Calculated properties

Task: estimate the MACE-MPA-0 (machine-learned potential) result for Ga5Al3P4As4 [R3m].
Answer: K0 80 GPa

Q: What does SevenNet-0 (machine-learned potential) give for PtNi3GeSi3 [Pm]?
A: The K0 is 154 GPa.

Q: What does PET-OMat-S (machine-learned potential) give for Mn2Ni4PdPt [Pmm2]?
A: The K0 is 159 GPa.

Q: What does DFT-PBEsol give for MgSe3Zn2 [Imm2]?
A: The K0 is 58 GPa.

Task: estimate the r2SCAN+rVV10 result for BaMg4Si3 [P4/mmm].
Answer: K0 56 GPa

Task: estimate the r2SCAN+D3(BJ) result for MoSiSn [P3212].
Answer: K0 174 GPa

Q: What does RPBE give for Al2NP [P3m1]?
A: The K0 is 103 GPa.

Task: estimate the DFT (LDA) result for Pd [Fm-3m].
Answer: K0 227 GPa
Measurements on Pd (Fm-3m) find a bulk modulus of 180.8 GPa (fcc).